| Formula | Space group | Theory | Remark | Result |
|---|---|---|---|---|
| NbW₃S₃Se₅ | P3m1, trigonal | rev-vdW-DF2 | - | volume 19.8 Å³/atom |
| Hf₃TiO₈ | R-3m, rhombohedral | PBEsol+DMFT | - | largest lasting moment of a d shell in the paramagnet 0.022 μB; largest instantaneous moment of a d shell 1.140 μB |
| NiAu₅ | C2/m, monoclinic | DFT (r2SCAN) | - | volume 16.4 Å³/atom |
| Cs₂NaRuC₆N₆ | Fm-3m, cubic | DFT (r2SCAN) | - | magnetic moment 0.06 μB/atom |
| CrFe3 | Pm-3n | DFT-PBEsol | doubtful | magnetic moment 1.32 μB/atom |
| ScWO4 | Cmmm | PET-OMAD-S (machine-learned potential) | - | shear modulus (Hill average) 94.77 GPa; Young's modulus (Hill average) 246.9 GPa; Poisson's ratio (Hill average) 0.302; longitudinal speed of sound in a polycrystal 6.890 km/s; transverse speed of sound in a polycrystal 3.667 km/s; elastic Debye temperature 540.5 K |
| Ru₃Cu₂Co₇ | P3m1, trigonal | PET-OMat-S (machine-learned potential) | - | lowest optical phonon at the zone centre (negative if imaginary) 33.57 cm⁻¹ |
| Nb₃Mo₂Cu₂ | R3m, rhombohedral | AM05 | doubtful: the average over energy may be far from the value at the Fermi level itself, and can even change the other way | density of states within about 0.2 eV of the Fermi level 1.135 states/eV per atom |